Simulation summary

compound & symmetry & method & remark & volume [Å³/atom] \\
\hline
Hf2Al & I4/mcm & HSE06 & - & 21 \\
GeAlGaO4 & Cc & MACE-MPA-0 (machine-learned potential) & - & 15 \\
Sn6SiGe5 & Cm & PBEsol & doubtful: it relaxed to a cell whose proportions differ from the given one's by over 8% & 28 \\
In5Ge & Cmmm & r²SCAN & - & 25 \\